r2SCAN with HSE06 band edges predicts that Tiᵢ in t-ZrO₂ (remark: a lower state may be missing; such peaks were too low in GaN) has a luminescence band maximum for radiative capture of a hole by the defect with charge +2 of 2.37 eV.

r2SCAN with HSE06 band edges gives Pb on Ga's site in zinc-blende GaAs (space group F-43m) (remark: such peaks were too low in GaN; this method missed its lab check on levels) a luminescence band maximum for radiative capture of a hole by the defect with charge 0 of 1.07 eV.

r2SCAN with HSE06 band edges gives Bᵢ in 3C-SiC (remark: a lower state may be missing; an unsure finite-size correction; such peaks were too low in GaN) a luminescence band maximum for radiative capture of a hole by the defect with charge +2 of 0.64 eV.

r2SCAN+rVV10 with HSE06 band edges gives Sb on Mo's site in 2H-MoSe2 (space group P63/mmc) (remark: such peaks were too low in GaN; this method missed its lab check on levels) a PL peak position for radiative electron capture by the 0 charge state of 0.85 eV.

r2SCAN with HSE06 band edges predicts that Ti on Sc's site in ScAl7N8 (space group Cm) (an ordered alloy) (remark: such peaks were too low in GaN; this method missed its lab check on levels) has a luminescence band maximum for radiative capture of a hole by the defect with charge 0 of 3.45 eV.

r2SCAN with HSE06 band edges gives Wᵢ in anosovite-type Ta₃N₅ (remark: a lower state may be missing; an unsure finite-size correction; such peaks were too low in GaN) a luminescence band maximum for radiative capture of a hole by the defect with charge +4 of 0.76 eV.

r2SCAN with HSE06 band edges gives Coᵢ in monoclinic ordered In₀.₁₂₅Al₀.₈₇₅N (space group Cm, no. 8) (an ordered alloy) (remark: a lower state may be missing; such peaks were too low in GaN) a PL peak position for radiative electron capture by the +2 charge state of 2.10 eV.

r2SCAN with HSE06 band edges gives As on Ti's site in rhombohedral BaTiO3 (space group R3m) (remark: such peaks were too low in GaN; this method missed its lab check on levels) a luminescence band maximum for radiative capture of a hole by the defect with charge -1 of 1.38 eV.

r2SCAN with HSE06 band edges + a polaron self-interaction correction gives Mgᵢ in monoclinic HfO₂ (space group P2₁/c, no. 14) (remark: the carriers may be the host's own; a lower state may be missing; such peaks were too low in GaN) a luminescence band maximum for radiative capture of a hole by the defect with charge +1 of 3.92 eV.

r2SCAN with HSE06 band edges gives Nb_{Al} in w-AlN (remark: such peaks were too low in GaN) a luminescence band maximum for radiative capture of a hole by the defect with charge +1 of 2.13 eV.

r2SCAN with HSE06 band edges + a polaron self-interaction correction gives Gd on Sn's site in rutile SnO2 (space group P42/mnm) (remark: such peaks were too low in GaN; this method missed its lab check on levels) a PL peak position for radiative electron capture by the 0 charge state of 0.90 eV.

r2SCAN with HSE06 band edges gives As_{Si} in α-Si₃N₄ (on the 6c site with 4 N neighbours at a mean 1.74 Å) (remark: such peaks were too low in GaN; this method missed its lab check on levels) a PL peak position for radiative electron capture by the 0 charge state of 1.11 eV.

r2SCAN with HSE06 band edges gives Alᵢ in diamond (C) (remark: a lower state may be missing; not converged with the cell's size; such peaks were too low in GaN) a PL peak position for radiative electron capture by the 0 charge state of 2.42 eV.

r2SCAN+rVV10 with HSE06 band edges gives Feᵢ in h-BN (space group P6₃/mmc, no. 194) (remark: a lower state may be missing; such peaks were too low in GaN) a luminescence band maximum for radiative capture of a hole by the defect with charge 0 of 2.61 eV.

r2SCAN+rVV10 with HSE06 band edges gives As_{Mo} in 2H-MoS₂ (remark: such peaks were too low in GaN; this method missed its lab check on levels) a PL peak position for radiative electron capture by the 0 charge state of 1.04 eV.

r2SCAN with HSE06 band edges + a polaron self-interaction correction gives Sn_{Ge} in quartz-type GeO₂ (remark: such peaks were too low in GaN) a PL peak position for radiative electron capture by the +1 charge state of 3.17 eV.

r2SCAN with HSE06 band edges gives Si on O's site in wurtzite BeO (space group P63mc) (remark: such peaks were too low in GaN) a luminescence band maximum for radiative capture of a hole by the defect with charge 0 of 3.80 eV.

r2SCAN with HSE06 band edges predicts that S_{O} in B-Ta₂O₅ (on the 4e site with 2 Ta neighbours at a mean 1.91 Å) (remark: such peaks were too low in GaN) has a PL peak position for radiative electron capture by the +1 charge state of 1.83 eV.

r2SCAN with HSE06 band edges predicts that Bᵢ in α-Al₂O₃ (remark: a lower state may be missing; such peaks were too low in GaN) has a luminescence band maximum for radiative capture of a hole by the defect with charge +1 of 3.02 eV.

r2SCAN with HSE06 band edges + a polaron self-interaction correction gives Y_{Zr} in zircon-type ZrSiO₄ (remark: such peaks were too low in GaN; this method missed its lab check on levels) a PL peak position for radiative electron capture by the 0 charge state of 4.59 eV.

r2SCAN with HSE06 band edges gives W_{Al} in YAG (Y₃Al₅O₁₂) (space group Ia3̄d, no. 230) (on the 16a site with 6 O neighbours at a mean 1.92 Å) (remark: such peaks were too low in GaN) a luminescence band maximum for radiative capture of a hole by the defect with charge +1 of 2.38 eV.

r2SCAN with HSE06 band edges gives W_{Ta} in LiNbO3-type LiTaO₃ (remark: such peaks were too low in GaN) a luminescence band maximum for radiative capture of a hole by the defect with charge 0 of 3.20 eV.

r2SCAN+rVV10 with HSE06 band edges predicts that Cu on W's site in 2H-WSe2 (space group P63/mmc) (remark: such peaks were too low in GaN; this method missed its lab check on levels) has a PL peak position for radiative electron capture by the 0 charge state of 0.82 eV.

r2SCAN+rVV10 with HSE06 band edges gives interstitial W in trigonal Te (space group P3121) (remark: an unsure finite-size correction; a lower state may be missing; a charge may not be stable; such peaks were too low in GaN; this method missed its lab check on levels) a PL peak position for radiative electron capture by the +2 charge state of 0.29 eV.